compound	case	theory	result
the gas-phase protolysis SiCl4 + H2O2 → SiCl3OOH + HCl	-	ωB97X-D3(BJ)	Si-O distance (new bond in the first product) 1.66 Å; Si-O Mayer bond order (new bond in the first product) 1.26; Hirshfeld charge on the Si in the first product 0.39 e; H-Cl distance (new bond in the second product) 1.28 Å; H-Cl Mayer bond order (new bond in the second product) 0.99
intermediate in the aqueous cleavage of the Si-O bond of Si(OH)-O at a corner of the cube Si8O12, whose other corners bear H (a cluster model of SiO2) by HF	3 further explicit waters, etchant at 1 mol/L, associative path; at this point: adduct	B3LYP-D4/C-PCM	Si-O distance (bond to the leaving group) 1.676 Å; Si-F distance (new bond) 1.870 Å; angle between the new bond and the bond to the leaving group 85 degrees